{"compound": "SnSeTe", "space_group": "C2/m, No. 12", "system": "(1 1 0) facet, d_slab = 7.6 Å", "method": "DFT-LDA", "electron work function [eV]": 5.03}
{"compound": "SnGeSb4Te8", "space_group": "C2/m", "system": "sheet, 1 layer", "method": "r2SCAN+rVV10", "remark": "doubtful: two programs disagree under rev-vdW-DF2", "cleavage energy Ecl [J/m^2]": 0.31}
{"compound": "MgRhCuSn", "space_group": "F-43m", "system": "In substituting for Sn, 7.69% In", "method": "BEEF-vdW", "DOS within ~0.4 eV of EF [states/eV per atom]": 0.413}
{"compound": "RbK2I3", "space_group": "Immm, No. 71", "method": "DFT (PBEsol)", "conduction-band effective mass [m0]": 0.32}
{"compound": "Ta2Mo3", "space_group": "I4/mmm, No. 139", "system": "neutral molybdenum vacancy defect (14-fold site), simulation box of 25 atoms", "method": "SOGGA", "DOS within ~0.4 eV of EF [states/eV per atom]": 0.723}
{"compound": "La4PAsSb2", "space_group": "P2/m, No. 10", "method": "DFT (PBEsol)", "DOS within ~0.4 eV of EF [states/eV per atom]": 0.232}
{"compound": "SrMg2Ti2O7", "space_group": "Imm2, No. 44", "system": "neutral titanium vacancy defect, 24-atom supercell, elemental reference states", "method": "DFT (r2SCAN)", "energy of formation [eV]": 15.78}
{"compound": "Sn5Ge2Si5", "space_group": "Pm, No. 6", "system": "aluminum substitutional on silicon (site 4 of 5), doped with 20% aluminum", "method": "DFT (r2SCAN)", "unit cell dimension a [Å]": 7.354, "unit cell dimension b [Å]": 4.115, "c [Å]": 10.62, "average distance from the dopant site to its 4 nearest neighbors [Å]": 2.605, "lattice volume change on a per-atom basis [%]": 1.199}
{"compound": "KAuCl2", "space_group": "P63/mmc, No. 194", "system": "(11-20) facet, d_slab = 7.4 Å", "method": "MS1", "ionisation energy [eV]": 5.88}
{"compound": "Sr2ZrTiO6", "space_group": "C2/m, No. 12", "method": "DFT (PBEsol)", "computed largest energy gap near the Fermi level [eV]": 2.657, "computed HOMO-LUMO energy gap ΔEHL [eV]": 2.657}
{"compound": "MgSc2O", "space_group": "R3m, No. 160", "method": "DFT-LDA", "remark": "doubtful: it includes the strain energy of another functional's geometry", "ΔHf [eV atom⁻¹]": -1.68}
{"compound": "C49 zirconium disilicide", "system": "(1 0 0) facet, d_slab = 3.7 Å", "method": "SCAN+rVV10", "remark": "doubtful: it includes the strain energy of another functional's geometry", "surface energy σ [J/m^2]": 2.19}
{"compound": "Rh3Ru4Ti", "space_group": "Pmm2, No. 25", "method": "DFT (r2SCAN)", "DOS within ~0.4 eV of EF [states/eV per atom]": 0.873}
{"compound": "Mn2NiAs", "space_group": "F-43m, No. 216", "method": "DFT (PBEsol)", "unit cell dimension a [Å]": 5.710, "mass per unit volume [g/cc]": 8.687, "mean NN distance [Å]": 2.473, "average distance between Ni and its 8 nearest neighbours [Å]": 2.473}
{"compound": "Hf4Se5Te3", "space_group": "P3m1, No. 156", "system": "antimony substitutional on selenium (site 3 of 5), 1 of 15 replaced", "method": "DFT-LDA", "remark": "doubtful: the average over energy may be far from the value at the Fermi level itself, and can even change the other way", "DOS within ~0.4 eV of EF [states/eV per atom]": 0.248}
{"compound": "TlInF3", "space_group": "C2/m, No. 12", "system": "(0 1 0) facet, d_slab = 6.5 Å", "method": "DFT (PBEsol)", "surface energy σ [J/m^2]": 0.28}
{"compound": "A-site-ordered perovskite CaPd3V4O12", "system": "gallium substitutional on vanadium, 1 of 8 replaced", "method": "HSEsol", "net magnetic moment of the simulation cell (spin only) [μB]": 6, "largest single-site spin moment (m_max) [μB]": 0.863}
{"compound": "Nb4ZnSi", "space_group": "P4/mcc, No. 124", "system": "indium substitutional on silicon, 1 of 4 replaced", "method": "hybrid DFT (HSE06)", "ΔE_sub [eV]": 3.36}
{"compound": "Au2SnSb", "space_group": "R3m, No. 160", "system": "(11-20) facet, d_slab = 10.3 Å", "method": "DFT (r2SCAN)", "surface energy σ [J/m^2]": 0.43}
{"compound": "Sc2As", "space_group": "P-62m", "method": "DFT (r2SCAN)", "cell volume per atom [A^3/atom]": 20.0}
{"compound": "MgZrPdAg", "space_group": "F-43m, No. 216", "system": "(1 1 0) facet, d_slab = 4.6 Å", "method": "TM", "DOS within ~0.2 eV of EF [states/eV per atom]": 0.994}
{"compound": "BeGeN2", "space_group": "Pna21, No. 33", "system": "(0 1 0) facet, d_slab = 11.8 Å", "method": "vdW-DF2", "remark": "doubtful: it includes the strain energy of another functional's geometry", "surface energy σ [J/m^2]": 1.86}
{"compound": "AgZn2GaTe4", "space_group": "Pm, No. 6", "method": "DFT (PBEsol)", "ΔHf [eV atom⁻¹]": -0.26}
{"compound": "PbTi3O7", "space_group": "P21/m", "method": "DFT (PBEsol)", "ΔHf [eV atom⁻¹]": -2.83}